First-principles data

We ran rev-vdW-DF2 on S2 Se1 Te1 Zn4 (P3m1) (-2% uniaxial strain along [0001]) (remark: doubtful: the gap is so narrow that the bands may be inverted) and found that its m_e* is 0.12 m_0.

We ran TASK on Hf2 S5 Se1 Sn1 (P3m1) (+1.5% biaxial strain in the (0001) plane) and found that its m_e* is 0.59 m_0.

We ran v2-sregTM on C3H12AlN (R3m) (+1.2% biaxial strain in the (11-20) plane) and found that its m_e* is 1.73 m_0.

When Cd2 S1 Se1 (P3m1) (+2.25% shear strain between [11-20] and [1-100]) is calculated with r2SCAN, the m_e* is 0.12 m_0.

When O6 Si2 Sr1 Zn1 (R-3) is calculated with PBEsol, the m_e* is 0.49 m_0.

We ran PBEsol on Cs4KCuO2S (P4/mmm) and found that its m_e* is 0.50 m_0.

When Ga1 In2 S1 Se2 (P3m1) is calculated with HSE06+D3, the m_e* is 0.16 m_0.

When C1 Cd1 N2 (R-3m) (-2.4% biaxial strain in the (0001) plane, other dimensions held) is calculated with PBEsol, the m_e* is 0.72 m_0.

When Ba3 Ge1 S4 (P4/mmm) is calculated with WC, the m_e* is 0.27 m_0.

When C2H6N10O2 (P-1) is calculated with optB86b-vdW (remark: doubtful), the m_e* is 3.22 m_0.

When pre-perovskite PbTiO3 is calculated with r2SCAN, the m_e* is 1.10 m_0.

When Mg2 N4 Sn1 Zr1 (P2/m) is calculated with MS-PBEl (remark: doubtful), the m_e* is 0.21 m_0.

We ran mBJ on BaSrCl4 (P4/mmm) (+2.4% biaxial strain in the (110) plane) (remark: doubtful) and found that its m_e* is 1.02 m_0.

When N2 Sr3 (C2/m) is calculated with r2SCAN, the m_e* is 0.26 m_0.

We ran SCAN+rVV10 on B4 Mg1 (Pnma) (+2.4% biaxial strain in the (100) plane) and found that its m_e* is 0.43 m_0.

When F4 Sn1 (C2/c) is calculated with HISS, the m_e* is 0.56 m_0.

When C7H10O5 (P21) (at 6 GPa) is calculated with GLLB-SC, the m_e* is 5.09 m_0.

When Cd3 Ge1 S3 Te1 (Amm2) (-4.5% biaxial strain in the (001) plane, other dimensions held) is calculated with PBEsol, the m_e* is 0.28 m_0.

We ran PBEsol on Mg2 Sn1 Te5 Zn2 (I-4m2) and found that its m_e* is 0.33 m_0.

When N (P63/mmc) (at 1.5 GPa) is calculated with rev-vdW-DF2, the m_e* is 1.45 m_0.

When In2 O6 Sn1 Sr1 (R-3) (+0.5% biaxial strain in the (0001) plane) is calculated with HSE06, the m_e* is 0.34 m_0.

When Ag2 Cl6 Na1 Sc1 (R3) (at 1.5 GPa) is calculated with HSE06 (remark: doubtful), the m_e* is 2.45 m_0.

We ran r2SCAN on gittinsite (CaZrSi2O7) (remark: doubtful) and found that its m_e* is 2.43 m_0.

When Mg3GeZn3O7 (R3m) is calculated with PBEsol, the m_e* is 0.33 m_0.